DFT results

When an O atom (bonded to 1 In, 1 Ga and 1 Zn; 2.14 Å from the defect) at interstitial H (charge +1; as a hydroxyl; nearest metals Ga at 2.4 Å, Zn at 2.5 Å, Ga at 2.7 Å, Ga at 3.4 Å and Zn at 3.5 Å) in low-density amorphous InGaZnO$_{4}$ (5.24 g/cm³) is calculated with LAK on r2SCAN geometries (remark: such values missed their lab check; a learned potential made the glass), the oxygen-17 quadrupolar coupling C_Q is 4.01 MHz.